NbWSi₄ in #38, +2.4% (010) biaxial strain, out-of-plane dimension fixed by DFT (PBEsol) (remark: doubtful) => energy relative to the unstrained cell 20.34 meV/atom
perovskite KZnF3 in Pm-3m, +2% uniaxial strain along [001], other dimensions held by PBE+D3 => energy relative to the unstrained cell 1.901 meV/atom, uniaxial stress, positive in tension 2.081 GPa
MnFe2 in C2/m, -2.25% uniaxial strain along [100] by MEAM (force field) (remark: doubtful) => energy relative to the unstrained cell 2.006 meV/atom, uniaxial stress, positive in tension -2.017 GPa
wurtzite InN, -1.5% biaxial strain parallel to (0001) by MACE-MPA-0 (machine-learned potential) => energy relative to the unstrained cell 5.244 meV/atom, mean in-plane stress, positive in tension -3.522 GPa